Simulation summary

r2SCAN predicts that chromium gold gallium carbide (Cr₄AuGaC₂) (P6̄m2) has an unscreened Drude plasma energy of 2.23 eV, a minimum Drude plasma frequency over polarization directions of 1.26 eV, a lowest plasmon frequency of 12.67 eV, a plasmonic figure of merit −ε′/ε″ at 633 nm of 0.16, a solar absorptivity of the opaque material of 43 % and a light transmittance τv of a 10 nm layer of 26 %.
r2SCAN+U predicts that RuCoLaSrO₆ (Pc) has an electron effective mass of 16.00 m0.
r2SCAN predicts that TiCu₄ZnGa₂ intermetallic (P4/mmm) has a volume of 13.1 Å³/atom.
r2SCAN gives Ag₅Zn₃ intermetallic (P4/mmm) a real part of the dielectric function at 633 nm of -17 and an imaginary permittivity ε″ at 633 nm of 2.6.
r2SCAN+U predicts that potassium barium cerium fluoride (KBa₂CeF₈) (I4̄m2) has an EFG Vzz (K) of -0.77 ×10²¹ V/m², an EFG asymmetry parameter η at the K site of 0.15, an absolute value of eQV_zz/h at the potassium nucleus of 1.12 MHz, a highest K NQR frequency of 0.563 MHz, an EFG Vzz (F) of 1.80 ×10²¹ V/m² and an EFG asymmetry parameter η at the F site of 0.39.
r2SCAN gives calcium yttrium silver sulfide (CaYAgS₃) (Cmcm) a volume of 22.0 Å³/atom.
r2SCAN gives HfTi₄Zn intermetallic (P4/mmm) a reflectance at a wavelength of 450 nm of 48 %, a reflectance at a wavelength of 550 nm of 52 %, a reflectance at a wavelength of 633 nm of 59 % and a reflectance at a wavelength of 650 nm of 59 %.
r2SCAN+rVV10 gives ZrTl₂Br₄Cl₂ (C2/m) a Cl 3p PDOS per atom integrated over occupied states of 5.4 and a normalized first moment of the occupied Cl 3p projected density of states about the VBM of -1.88 eV.